crystal & space group & method & density of electronic states g(E) within roughly 0.4 eV on either side of the Fermi level [states/eV per atom] \\
\hline
cubic Nb$_{6}$MoSn & Pm-3 & HSEsol & 0.557 \\